First-principles data

Within DFT (r2SCAN), Mg30Pt17Zn2 (space group P-4m2) is found to have a crystal density of 8.07 g/cc, a decomposition energy (negative if stable) of 43 meV per atom, a cohesive energy Ec of 3.79 eV atom⁻¹ and a density of states at the Fermi energy of 0.31 per eV per atom.

Within r2SCAN+U, NiAl2SiO6 (space group R3) is found to have a crystal density of 4.60 g/cc and a decomposition energy (negative if stable) of 85 meV per atom.